Calculated properties

rev-vdW-DF2 gives the dissociation of Al(N(CH3)2)2Cl* into Al(N(CH3)2)2* and Cl* on Al/Co-terminated CoAl(110) (remark: the barrier may be far too high, as the path may not begin at the reactant's lowest pose) a stretched Al-Cl bond length in the TS geometry (bond breaking) of 2.59 angstrom, an abs(ν_imag) at the TS, rigid slab of 35 cm⁻¹, a net QTAIM charge on the adsorbate in the transition state of -0.25 e and a ZPE correction to the forward barrier of -0.06 eV.

rev-vdW-DF2 gives the dissociation of adsorbed Al(CH3CH(CH2)CH3)Cl into Al(CH3CH(CH2)CH3)* and Cl* on Al-terminated γ-TiAl(110) a stretched Al-Cl bond length in the TS geometry (bond breaking) of 3.47 angstrom, an abs(ν_imag) at the TS, rigid slab of 28 cm⁻¹, a net QTAIM charge on the adsorbate in the transition state of -0.90 e and a ZPE correction to the forward barrier of 0.00 eV.

rev-vdW-DF2 predicts that the reaction AlCl2I* → AlClI* + Cl* on Al-terminated θ-CuAl2(001) has a stretched Al-Cl bond length in the TS geometry (bond breaking) of 3.11 angstrom, an abs(ν_imag) at the TS, rigid slab of 69 cm⁻¹, a net QTAIM charge on the adsorbate in the transition state of -1.47 e and a ZPE correction to the forward barrier of -0.01 eV.